Calculated properties

According to DFT-r2SCAN, K3SiF7 in P4/mbm has an electrons per atom (filled shells, K 3p) of 6.0, a band centre from the valence band top (filled shells, K 3p) of -10.27 eV, an electrons per atom (filled shells, Si 3p) of 0.6, a band centre from the valence band top (filled shells, Si 3p) of -5.18 eV, an electrons per atom (filled shells, F 2p) of 5.7 and a band centre from the valence band top (filled shells, F 2p) of -2.69 eV.
According to DFT-r2SCAN, PrTmS3 in P21/m has a formation energy of -2.41 eV/atom.
According to DFT-r2SCAN, MgGd2Ge2 in P4/mbm has a states at the Fermi level per eV per atom of its element (Gd 5d) of 0.33, a states at the Fermi level per eV per atom of its element (Gd 4f) of 0.013, a states at the Fermi level per eV per atom of its element (Ge 4s) of 0.003 and a states at the Fermi level per eV per atom of its element (Ge 4p) of 0.11.
According to DFT-r2SCAN, NpUAc2N6 in Fm-3m has a mean electron effective mass of 1.60 m_e.